Calculated properties

| Crystal | Case | Theory | Remark | Result |
|---|---|---|---|---|
| thermal ALD of CuAl on Al/Cu-terminated η2-CuAl(001) (axes b < c < a) from Cu(P(CH3)3)Cp, then Al(C2H5)3 | doses: 10 Pa for 2 s then 100 Pa for 10 s, with 5 s purges | a mean-field microkinetic model on r2SCAN+rVV10//rev-vdW-DF2 (worse than guessing on published processes) | this model missed its lab check; the precursor already loosens a ligand as it lands; the model has no sink for the precursor's carbon, so any that stays limits growth; no growth of CuAl, with solid C favoured; that may be false, as this functional puts deposition too far uphill; the co-reactant alone keeps depositing its own metal; not yet steady; a gap in growth may be false, as a full layer can jam in the model | net Al growth per cycle at 200 °C 0.00 atoms/nm²; net Cu growth per cycle at 200 °C 0.027 atoms/nm² |
| thermal ALD of CuAl2 on Al/Cu-terminated θ-CuAl2(101) from Cu(P(CH3)3)(acac), then Al(CH3)3 | doses: 10 Pa for 2 s then 100 Pa for 10 s, with 5 s purges, acac: acetylacetonate | a mean-field microkinetic model on rev-vdW-DF2 (worse than guessing on published processes) | this model missed its lab check; growth from the precursor alone may be false; the precursor already loosens a ligand as it lands; the model has no sink for the precursor's carbon, so any that stays limits growth; saturation is unsure, as dense layers rebuild the surface; growth, off the film's composition, with solid C favoured; the co-reactant alone keeps depositing its own metal; not yet steady | net Al growth per cycle at 300 °C 0.16 atoms/nm²; net Cu growth per cycle at 300 °C 0.35 atoms/nm² |